1. bare TiSi₂ (001) substrate (C54 phase), surface Ti atom (bonded to 8 Si, and to F of the adsorbate; 0.1 Å above the adsorbate-free surface's top heavy atom) beside intact adsorbed MoF6, 0.64 nm⁻² coverage: RPBE ΔSCF on r2SCAN+rVV10 geometries (remark: its lab check passed, but had no case like this; the thin slab distorts; the surface is metastable, as it has a lower form; partly dissociated, with a bond stretched by over 18%; at best metastable, as a reacted form is lower; a bond of the surface opens) core-level Ti 2p3/2 binding-energy shift (relative to the substrate's own line) 0.80 eV
2. bare TiN(100), surface Ti atom (bonded to 5 N, and to O of the adsorbate; 0.1 Å below the adsorbate-free surface's top heavy atom; one of 2 alike) beside intact adsorbed acetylacetone (enol), coverage 0.86 per nm²: RPBE ΔSCF on r2SCAN+rVV10 geometries (remark: its lab check passed, but had no case like this) core-level Ti 2p3/2 binding-energy shift (relative to the substrate's own line) 0.25 eV